ωB97M-V//ωB97X-D3(BJ) run on gas-phase dissociation Ge(NMe2) → Ge + NMe2 (remark: not checked against measurements; an atom's spin-orbit lowering may be too small) finished: bond dissociation energy at 0 K = 3.13 eV